Calculated properties

formula & space group & method & result \\
\hline
HfScCa2O6 & P2_1/c & DFT-r2SCAN & avg. Bader vol. (Ca) 11.7 Å3; avg. Bader vol. (Sc) 8.2 Å3; avg. Bader vol. (Hf) 9.8 Å3; avg. Bader vol. (O) 14.2 Å3 \\
Ni9CuO10 & P-1 & r²SCAN+U & elastic modulus c11 352 GPa; elastic modulus c12 141 GPa; elastic modulus c13 150 GPa; elastic modulus c22 311 GPa; elastic modulus c23 152 GPa; elastic modulus c33 336 GPa \\